Al(N(CH3)2)Cp adsorbed on Al-terminated RuAl(100) / rev-vdW-DF2 / shortest interfacial Al–Ru bond, adsorbate Al to surface Ru: 2.41 Å / shortest bond from adsorbate Al to surface Al: 2.66 Å / shortest interfacial N–Al bond, adsorbate N to surface Al: 2.05 Å / length of the Al–N bond in the adsorbed state: 1.97 Å / length of the C–N bond in the adsorbed state: 1.47 Å / length of the Al–C bond in the adsorbed state: 2.21 Å
AlCl3 adsorbed on Ru(0001), with a full layer of H in fcc hollows, coverage 0.99 per nm², intact / rev-vdW-DF2 / closest bonding distance of adsorbate Al to surface Ru: 2.82 Å